Relaxed structures from a DFT study of Mn substituting for Al at the coincidence interface of RuAl(110) with Si-terminated 3C-SiC(111)

They can include metastable forms and reference structures, such as a clean host or a free molecule. Learned potentials proposed many of the starting structures, and made any amorphous part.

A periodic cell (Al77C80MnRu78Si80, net moment 3 μB), relaxed in r2SCAN with the first 66 atoms held:
316
Lattice="-8.9482 8.4365 0 -5.9655 -12.6547 0 -0.5415 -0.1772 22.9711" pbc="T T T"
Si -8.289 -10.577 20.204
Si -5.266 -9.76 20.234
Si -10.53 -8.459 20.198
Si -4.512 -6.818 20.2
Si -12.781 -6.377 20.186
Si -9.772 -5.571 20.23
Si -6.78 -4.674 20.187
Si -14.988 -4.277 20.176
Si -3.815 -3.89 20.176
Si -11.979 -3.455 20.225
Si -9.026 -2.583 20.207
Si -6.049 -1.75 20.206
Si -3.044 -0.958 20.249
Si -11.249 -0.465 20.199
Si -8.294 0.38 20.213
Si -5.274 1.254 20.211
Si -10.504 2.497 20.154
Si -7.533 3.328 20.23
Si -9.776 5.386 20.202
Si -7.515 -7.658 20.253
C -7.003 -9.369 20.807
C -9.242 -7.257 20.842
C -3.278 -5.556 20.793
C -11.516 -5.171 20.834
C -8.513 -4.281 20.769
C -5.529 -3.414 20.829
C -2.553 -2.675 20.818
C -10.742 -2.168 20.755
C -12.961 -0.067 20.777
C -10.011 0.809 20.804
C -7.011 1.589 20.839
C -9.258 3.713 20.79
C -6.299 4.602 20.774
C -8.579 6.693 20.828
C -6.235 -6.356 20.936
C -13.73 -3.068 20.883
C -7.768 -1.312 20.882
C -4.812 -0.457 20.858
C -1.851 0.372 20.894
C -4.04 2.533 20.858
Ru -6.372 -0.106 22.499
Ru -6.388 -4.475 22.636
Ru -15.377 -4.432 22.608
Ru -3.488 -0.151 22.619
Ru -9.481 -8.559 22.699
Ru -6.478 -8.618 22.744
Ru -3.326 -4.41 22.695
Ru -9.369 -4.341 22.678
Ru -9.439 -0.077 22.74
Al -11.008 1.851 22.734
Al -10.937 -6.439 22.801
Ru -12.351 -4.352 22.76
Al -4.968 -2.362 22.795
Al -2.024 -2.256 22.817
Al -10.909 -2.214 22.808
Al -7.884 -2.237 22.832
Al -7.847 1.945 22.787
Ru -6.439 4.141 22.818
Al -7.944 6.161 22.79
Al -7.885 -10.7 22.891
Al -7.975 -6.51 22.857
Al -4.991 -6.472 22.894
Al -13.923 -2.303 22.874
Ru -12.575 -0.149 22.872
Al -4.851 2.02 22.853
Ru -9.382 3.953 22.886
Al -7.368 -4.181 1.831
Al -4.387 -4.201 1.837
Ru -5.878 -2.082 1.836
Ru -8.899 2.183 1.822
Ru -8.884 6.325 1.837
Ru -5.903 -10.543 1.911
Al -10.32 -8.408 1.905
Al -7.412 -8.407 1.862
Ru -11.859 -6.3 1.898
Ru -8.896 -6.267 1.89
Ru -5.916 -6.3 1.931
Al -13.359 -4.2 1.901
Al -10.403 -4.167 1.911
Ru -11.871 -2.056 1.89
Ru -8.867 -2.083 1.859
Ru -2.932 -2.061 1.864
Al -10.33 0.023 1.906
Al -7.373 0.03 1.86
Al -4.419 0.022 1.853
Al -1.396 0.004 1.888
Ru -11.865 2.107 1.905
Ru -5.877 2.13 1.854
Ru -2.893 2.1 1.906
Al -4.475 -8.417 1.986
Al -10.453 4.258 1.953
Al -7.35 4.251 1.988
Al -7.368 -10.538 4.033
Ru -8.86 -8.419 3.987
Ru -5.922 -8.419 4.023
Al -10.372 -6.3 4.013
Al -7.395 -6.294 4.014
Al -4.404 -6.307 4.039
Ru -14.844 -4.21 3.998
Ru -11.877 -4.196 4.001
Ru -8.873 -4.181 3.967
Ru -5.885 -4.184 3.961
Ru -2.942 -4.192 4.006
Al -13.358 -2.082 4.035
Al -10.378 -2.074 3.995
Al -7.381 -2.073 3.982
Al -4.393 -2.076 4.004
Al -1.423 -2.09 4.004
Ru -11.86 0.035 4.019
Ru -8.875 0.043 3.978
Ru -5.895 0.026 3.96
Ru -2.905 0.016 3.988
Al -10.368 2.14 4.015
Al -7.407 2.14 3.979
Al -4.404 2.128 4.004
Ru -8.901 4.243 3.999
Ru -5.878 4.24 3.995
Al -7.404 6.341 4
Al -10.359 -8.412 6.066
Al -7.379 -8.42 6.115
Al -4.413 -8.401 6.12
Ru -11.888 -6.297 6.114
Ru -8.863 -6.299 6.103
Ru -5.901 -6.303 6.146
Al -13.375 -4.183 6.109
Al -10.368 -4.188 6.054
Al -7.385 -4.184 6.052
Al -4.398 -4.193 6.115
Ru -11.862 -2.065 6.144
Ru -8.894 -2.073 6.091
Ru -5.883 -2.092 6.097
Al -10.37 0.042 6.104
Al -7.388 0.027 6.076
Al -4.398 0.016 6.067
Al -1.413 0.017 6.117
Ru -5.919 2.138 6.09
Ru -2.903 2.112 6.107
Ru -8.887 2.153 6.147
Al -10.38 4.245 6.117
Al -7.399 4.243 6.055
Ru -5.89 -10.521 6.167
Ru -2.891 -2.089 6.157
Ru -11.857 2.153 6.156
Ru -8.885 6.341 6.157
Al -10.351 -6.297 8.146
Ru -8.886 -4.19 8.135
Al -7.4 -2.081 8.127
Al -4.435 2.133 8.102
Al -7.406 -10.535 8.245
Ru -8.887 -8.424 8.168
Ru -11.839 -4.179 8.166
Ru -5.927 -4.238 8.192
Al -4.389 -2.133 8.233
Al -10.38 -2.038 8.237
Ru -5.859 0.002 8.154
Ru -2.929 -0.022 8.238
Ru -11.875 0.098 8.245
Ru -8.876 0.054 8.2
Al -7.364 2.13 8.25
Ru -8.835 4.26 8.233
Ru -5.944 4.28 8.159
Ru -5.9 -8.375 8.26
Al -7.417 -6.323 8.275
Al -4.415 -6.288 8.294
Ru -14.856 -4.209 8.254
Ru -2.883 -4.185 8.281
Al -13.322 -2.056 8.278
Al -10.353 2.155 8.322
Al -7.409 6.395 8.31
Al -1.404 -2.089 8.354
Al -10.422 -8.395 10.105
Al -7.448 -8.495 10.197
Al -7.511 -4.203 10.18
Al -4.508 -4.204 10.157
Al -13.236 -4.094 10.187
Al -10.299 -4.058 10.193
Al -7.27 0.039 10.187
Al -10.399 0.079 10.235
Al -10.213 4.215 10.234
Al -4.422 -8.422 10.285
Ru -11.796 -6.26 10.329
Ru -5.977 -2.119 10.258
Ru -8.823 -2.039 10.295
Al -4.433 -0.153 10.278
Al -1.502 0.063 10.262
Ru -5.723 2.091 10.323
Ru -3.028 2.106 10.346
Mn -7.313 4.257 10.29
Ru -5.884 -10.525 10.36
Ru -9.049 -6.29 10.37
Ru -11.81 -2.04 10.456
Ru -8.77 2.052 10.527
Ru -11.96 2.228 10.648
Ru -6.078 -6.29 10.819
Ru -8.806 6.607 10.807
Ru -2.882 -2.311 10.861
Si -12.737 -6.386 12.547
Si -10.406 2.398 12.533
Si -8.298 -10.542 12.601
Si -5.367 -9.771 12.585
Si -4.51 -6.831 12.608
Si -9.755 -5.512 12.578
Si -15.013 -4.211 12.632
Si -12.002 -3.3 12.617
Si -9.043 -2.541 12.624
Si -6.074 -1.659 12.577
Si -11.323 -0.588 12.637
Si -5.358 1.323 12.623
Si -7.615 3.237 12.598
Si -10.57 -8.503 12.672
Si -7.593 -7.581 12.653
Si -6.79 -4.63 12.675
Si -3.854 -3.786 12.651
Si -3.123 -0.781 12.707
Si -8.339 0.474 12.652
Si -9.81 5.428 12.665
C -3.282 -5.513 13.135
C -6.287 -6.354 13.202
C -11.515 -5.065 13.194
C -2.588 -2.525 13.216
C -6.349 4.572 13.242
C -8.525 6.708 13.182
C -7.075 -9.278 13.285
C -9.319 -7.212 13.286
C -8.527 -4.244 13.284
C -5.557 -3.373 13.289
C -13.759 -2.993 13.302
C -7.796 -1.254 13.27
C -4.845 -0.391 13.289
C -13.045 -0.078 13.275
C -1.825 0.419 13.291
C -10.082 0.736 13.309
C -4.066 2.505 13.343
C -9.321 3.751 13.293
C -10.735 -2.176 13.405
C -7.065 1.645 13.381
Si -3.3 -5.542 15.106
Si -11.522 -5.094 15.121
Si -6.322 4.588 15.145
Si -8.54 6.701 15.133
Si -7.063 -9.3 15.172
Si -9.296 -7.212 15.18
Si -6.289 -6.372 15.154
Si -8.537 -4.249 15.168
Si -5.562 -3.395 15.168
Si -13.765 -2.99 15.174
Si -2.597 -2.552 15.161
Si -10.764 -2.159 15.23
Si -7.799 -1.281 15.167
Si -4.83 -0.421 15.175
Si -13.026 -0.061 15.161
Si -1.831 0.405 15.179
Si -10.047 0.773 15.177
Si -7.055 1.653 15.216
Si -4.063 2.504 15.209
Si -9.304 3.748 15.164
C -5.038 -5.109 15.735
C -11.044 4.181 15.749
C -6.55 -10.997 15.798
C -8.78 -8.889 15.829
C -5.801 -8.056 15.793
C -11.039 -6.789 15.767
C -8.025 -5.952 15.776
C -13.267 -4.696 15.761
C -10.27 -3.864 15.818
C -7.287 -2.985 15.793
C -4.314 -2.129 15.783
C -12.515 -1.741 15.812
C -1.33 -1.31 15.761
C -9.519 -0.893 15.831
C -6.548 -0.037 15.833
C -3.559 0.804 15.822
C -11.782 1.216 15.768
C -8.806 2.059 15.8
C -5.804 2.919 15.817
C -8.053 5.013 15.77
Si -6.546 -10.999 17.686
Si -8.779 -8.887 17.712
Si -5.792 -8.066 17.698
Si -11.031 -6.794 17.671
Si -8.026 -5.959 17.686
Si -5.043 -5.118 17.652
Si -13.26 -4.692 17.665
Si -10.27 -3.856 17.704
Si -7.287 -2.992 17.681
Si -4.311 -2.15 17.684
Si -12.505 -1.739 17.695
Si -1.33 -1.322 17.679
Si -9.521 -0.887 17.697
Si -6.545 -0.034 17.709
Si -3.56 0.803 17.706
Si -11.77 1.209 17.665
Si -8.785 2.056 17.682
Si -5.798 2.923 17.693
Si -11.034 4.169 17.658
Si -8.044 5.003 17.674
C -8.277 -10.594 18.323
C -5.286 -9.768 18.321
C -10.516 -8.472 18.302
C -7.511 -7.633 18.34
C -4.55 -6.798 18.301
C -12.775 -6.379 18.291
C -9.768 -5.553 18.319
C -6.771 -4.696 18.287
C -15.005 -4.266 18.29
C -3.815 -3.848 18.276
C -12.016 -3.444 18.312
C -9.008 -2.583 18.314
C -6.037 -1.732 18.32
C -3.063 -0.899 18.336
C -11.255 -0.472 18.292
C -8.277 0.37 18.324
C -5.286 1.231 18.326
C -10.525 2.475 18.271
C -7.533 3.309 18.311
C -9.779 5.421 18.288

A periodic cell (Al77C80MnRu78Si80, net moment 2.9 μB), relaxed in r2SCAN with the first 66 atoms held:
316
Lattice="-8.9482 8.4365 0 -5.9655 -12.6547 0 -0.5415 -0.1772 22.9711" pbc="T T T"
Si -8.289 -10.577 20.204
Si -5.266 -9.76 20.234
Si -10.53 -8.459 20.198
Si -4.512 -6.818 20.2
Si -12.781 -6.377 20.186
Si -9.772 -5.571 20.23
Si -6.78 -4.674 20.187
Si -14.988 -4.277 20.176
Si -3.815 -3.89 20.176
Si -11.979 -3.455 20.225
Si -9.026 -2.583 20.207
Si -6.049 -1.75 20.206
Si -3.044 -0.958 20.249
Si -11.249 -0.465 20.199
Si -8.294 0.38 20.213
Si -5.274 1.254 20.211
Si -10.504 2.497 20.154
Si -7.533 3.328 20.23
Si -9.776 5.386 20.202
Si -7.515 -7.658 20.253
C -7.003 -9.369 20.807
C -9.242 -7.257 20.842
C -3.278 -5.556 20.793
C -11.516 -5.171 20.834
C -8.513 -4.281 20.769
C -5.529 -3.414 20.829
C -2.553 -2.675 20.818
C -10.742 -2.168 20.755
C -12.961 -0.067 20.777
C -10.011 0.809 20.804
C -7.011 1.589 20.839
C -9.258 3.713 20.79
C -6.299 4.602 20.774
C -8.579 6.693 20.828
C -6.235 -6.356 20.936
C -13.73 -3.068 20.883
C -7.768 -1.312 20.882
C -4.812 -0.457 20.858
C -1.851 0.372 20.894
C -4.04 2.533 20.858
Ru -6.372 -0.106 22.499
Ru -6.388 -4.475 22.636
Ru -15.377 -4.432 22.608
Ru -3.488 -0.151 22.619
Ru -9.481 -8.559 22.699
Ru -6.478 -8.618 22.744
Ru -3.326 -4.41 22.695
Ru -9.369 -4.341 22.678
Ru -9.439 -0.077 22.74
Al -11.008 1.851 22.734
Al -10.937 -6.439 22.801
Ru -12.351 -4.352 22.76
Al -4.968 -2.362 22.795
Al -2.024 -2.256 22.817
Al -10.909 -2.214 22.808
Al -7.884 -2.237 22.832
Al -7.847 1.945 22.787
Ru -6.439 4.141 22.818
Al -7.944 6.161 22.79
Al -7.885 -10.7 22.891
Al -7.975 -6.51 22.857
Al -4.991 -6.472 22.894
Al -13.923 -2.303 22.874
Ru -12.575 -0.149 22.872
Al -4.851 2.02 22.853
Ru -9.382 3.953 22.886
Al -7.367 -4.181 1.831
Al -4.387 -4.201 1.837
Ru -5.88 -2.083 1.834
Ru -8.898 2.185 1.821
Ru -8.884 6.325 1.836
Ru -5.901 -10.545 1.91
Al -10.319 -8.408 1.906
Al -7.413 -8.409 1.864
Ru -11.856 -6.3 1.895
Ru -8.896 -6.267 1.89
Ru -5.916 -6.301 1.931
Al -13.358 -4.2 1.901
Al -10.401 -4.166 1.911
Ru -11.871 -2.056 1.889
Ru -8.867 -2.083 1.859
Ru -2.931 -2.06 1.864
Al -10.33 0.024 1.907
Al -7.374 0.031 1.859
Al -4.419 0.022 1.851
Al -1.395 0.004 1.892
Ru -11.866 2.109 1.905
Ru -5.878 2.131 1.854
Ru -2.894 2.098 1.905
Al -4.475 -8.417 1.986
Al -10.452 4.258 1.957
Al -7.35 4.252 1.989
Al -7.367 -10.538 4.03
Ru -8.861 -8.418 3.991
Ru -5.921 -8.418 4.024
Al -10.372 -6.299 4.012
Al -7.396 -6.294 4.015
Al -4.401 -6.305 4.04
Ru -14.841 -4.212 4.001
Ru -11.875 -4.191 3.998
Ru -8.872 -4.18 3.968
Ru -5.886 -4.186 3.961
Ru -2.942 -4.185 4.009
Al -13.358 -2.08 4.035
Al -10.378 -2.072 3.993
Al -7.377 -2.074 3.984
Al -4.405 -2.076 3.992
Al -1.424 -2.087 4.006
Ru -11.86 0.036 4.02
Ru -8.873 0.042 3.978
Ru -5.896 0.028 3.958
Ru -2.908 0.011 3.991
Al -10.367 2.144 4.013
Al -7.413 2.143 3.977
Al -4.4 2.128 4.002
Ru -5.877 4.24 3.996
Ru -8.897 4.252 4.006
Al -7.395 6.344 3.987
Al -10.368 -8.41 6.077
Al -7.377 -8.42 6.114
Al -4.409 -8.402 6.121
Ru -11.894 -6.292 6.106
Ru -8.866 -6.298 6.104
Ru -5.9 -6.303 6.146
Al -13.369 -4.183 6.106
Al -10.369 -4.19 6.054
Al -7.383 -4.181 6.051
Al -4.404 -4.194 6.11
Ru -11.858 -2.066 6.144
Ru -8.892 -2.072 6.088
Ru -5.873 -2.09 6.1
Al -10.369 0.042 6.104
Al -7.385 0.027 6.077
Al -4.398 0.018 6.064
Al -1.415 0.02 6.113
Ru -5.919 2.133 6.078
Ru -2.902 2.113 6.107
Ru -8.889 2.153 6.146
Al -10.381 4.246 6.118
Al -7.397 4.244 6.064
Ru -5.887 -10.524 6.169
Ru -2.884 -2.089 6.178
Ru -11.857 2.155 6.159
Ru -8.897 6.348 6.177
Ru -8.887 -4.193 8.134
Al -7.401 -2.079 8.121
Al -4.446 2.15 8.1
Al -7.397 -10.533 8.241
Ru -8.877 -8.423 8.166
Al -10.356 -6.305 8.151
Ru -14.851 -4.207 8.242
Ru -11.841 -4.182 8.168
Ru -5.926 -4.237 8.191
Al -10.374 -2.039 8.239
Ru -5.851 0.003 8.155
Ru -2.925 -0.009 8.228
Ru -11.866 0.098 8.249
Ru -8.87 0.059 8.2
Al -7.353 2.126 8.24
Ru -8.86 4.261 8.222
Ru -5.935 4.27 8.157
Ru -5.896 -8.381 8.259
Al -7.414 -6.324 8.274
Al -4.427 -6.302 8.299
Ru -2.9 -4.196 8.267
Al -4.378 -2.129 8.253
Mn -1.413 -2.08 8.338
Al -13.304 -2.047 8.28
Al -10.35 2.154 8.324
Al -7.404 6.388 8.305
Al -10.404 -8.404 10.103
Al -7.439 -8.501 10.198
Al -7.508 -4.209 10.177
Al -4.512 -4.205 10.159
Al -13.235 -4.109 10.189
Al -10.302 -4.075 10.193
Al -10.379 0.084 10.237
Al -7.274 0.056 10.186
Al -10.246 4.226 10.218
Al -7.351 4.275 10.207
Al -4.418 -8.429 10.287
Ru -5.985 -2.111 10.257
Ru -8.814 -2.045 10.297
Al -4.436 -0.134 10.279
Al -1.494 0.042 10.253
Ru -5.717 2.099 10.328
Ru -3.003 2.101 10.331
Ru -5.875 -10.538 10.357
Ru -11.806 -6.292 10.355
Ru -9.042 -6.294 10.371
Ru -11.802 -2.045 10.455
Ru -8.761 2.089 10.531
Ru -11.96 2.222 10.644
Ru -6.075 -6.293 10.819
Ru -8.817 6.565 10.791
Ru -2.891 -2.305 10.859
Si -10.401 2.404 12.529
Si -8.302 -10.541 12.598
Si -5.367 -9.773 12.582
Si -4.508 -6.83 12.607
Si -12.739 -6.39 12.559
Si -9.752 -5.514 12.576
Si -15.012 -4.207 12.628
Si -12 -3.3 12.616
Si -9.044 -2.541 12.625
Si -6.074 -1.658 12.576
Si -11.321 -0.587 12.635
Si -5.357 1.324 12.623
Si -7.617 3.243 12.613
Si -10.573 -8.503 12.669
Si -7.593 -7.582 12.651
Si -6.79 -4.631 12.675
Si -3.855 -3.784 12.652
Si -3.125 -0.781 12.706
Si -8.337 0.477 12.654
Si -9.813 5.43 12.667
C -3.281 -5.511 13.133
C -6.287 -6.354 13.201
C -11.514 -5.066 13.194
C -2.591 -2.524 13.218
C -8.527 6.711 13.18
C -7.075 -9.28 13.283
C -9.32 -7.213 13.287
C -8.527 -4.243 13.284
C -5.558 -3.373 13.289
C -13.757 -2.994 13.302
C -7.797 -1.252 13.27
C -4.846 -0.391 13.29
C -13.044 -0.079 13.273
C -1.825 0.419 13.287
C -10.081 0.739 13.307
C -4.066 2.506 13.344
C -9.322 3.757 13.297
C -6.352 4.569 13.251
C -10.734 -2.175 13.406
C -7.064 1.646 13.384
Si -3.3 -5.542 15.105
Si -11.521 -5.095 15.122
Si -8.542 6.702 15.136
Si -7.063 -9.301 15.17
Si -9.296 -7.212 15.179
Si -6.289 -6.372 15.153
Si -8.536 -4.249 15.168
Si -5.563 -3.395 15.167
Si -13.764 -2.99 15.173
Si -2.599 -2.551 15.162
Si -10.763 -2.159 15.23
Si -7.799 -1.28 15.167
Si -4.83 -0.421 15.176
Si -13.026 -0.061 15.159
Si -1.831 0.405 15.177
Si -10.046 0.774 15.176
Si -7.055 1.654 15.219
Si -4.063 2.504 15.208
Si -9.304 3.75 15.167
Si -6.321 4.588 15.15
C -5.038 -5.109 15.735
C -11.045 4.182 15.749
C -6.55 -10.997 15.797
C -8.78 -8.889 15.829
C -5.801 -8.056 15.792
C -11.038 -6.789 15.768
C -8.024 -5.953 15.776
C -13.267 -4.696 15.761
C -10.27 -3.863 15.818
C -7.287 -2.985 15.793
C -4.316 -2.129 15.784
C -12.515 -1.741 15.812
C -1.331 -1.31 15.761
C -9.52 -0.892 15.831
C -6.549 -0.037 15.833
C -3.559 0.805 15.822
C -11.782 1.216 15.767
C -8.806 2.061 15.801
C -5.804 2.918 15.821
C -8.053 5.014 15.773
Si -6.546 -10.999 17.685
Si -8.778 -8.887 17.711
Si -5.792 -8.066 17.697
Si -11.031 -6.794 17.672
Si -8.025 -5.959 17.686
Si -5.043 -5.118 17.651
Si -13.26 -4.692 17.665
Si -10.27 -3.856 17.704
Si -7.287 -2.992 17.682
Si -4.312 -2.149 17.684
Si -12.506 -1.739 17.695
Si -1.33 -1.321 17.68
Si -9.521 -0.887 17.697
Si -6.545 -0.034 17.709
Si -3.559 0.803 17.706
Si -11.77 1.209 17.664
Si -8.786 2.056 17.683
Si -5.797 2.922 17.695
Si -11.034 4.169 17.659
Si -8.045 5.004 17.676
C -8.276 -10.594 18.323
C -5.286 -9.768 18.321
C -10.516 -8.472 18.302
C -7.511 -7.633 18.34
C -4.55 -6.798 18.3
C -12.775 -6.379 18.291
C -9.768 -5.552 18.319
C -6.771 -4.696 18.286
C -15.005 -4.266 18.29
C -3.815 -3.848 18.276
C -12.016 -3.443 18.312
C -9.008 -2.583 18.314
C -6.038 -1.732 18.321
C -3.064 -0.899 18.336
C -11.255 -0.472 18.291
C -8.277 0.37 18.324
C -5.286 1.231 18.327
C -10.525 2.475 18.271
C -7.534 3.31 18.312
C -9.78 5.422 18.288
